{"formula": "HgIn4As4Se", "sg": "R3m", "case": "Hg on In's site, site 3a at 0 0 0.6", "xc": "HSE06", "acceptor level (0/-1) above Ev [eV]": 0.03, "acceptor level (0/-1) below Ec [eV]": 0.27}
{"formula": "In8As7P", "sg": "F-43m", "case": "In vacancy, site 16e at 0.13 0.13 0.13", "xc": "HSE06", "donor level (+1/0) above Ev [eV]": 0.53, "donor level (+1/0) below Ec [eV]": 0.00}
{"formula": "enargite-type copper thiophosphate", "case": "Cu vacancy, site 2a at 0 0.15 0", "xc": "HSE06", "acceptor level (0/-1) above Ev [eV]": 0.11, "acceptor level (0/-1) below Ec [eV]": 2.13}
{"formula": "boron thiophosphate", "sg": "I222", "case": "Be substituting for B", "xc": "DD-RSH-CAM", "remark": "further charges may be stable", "acceptor level (0/-1) above Ev [eV]": 1.03, "acceptor level (0/-1) below Ec [eV]": 2.92}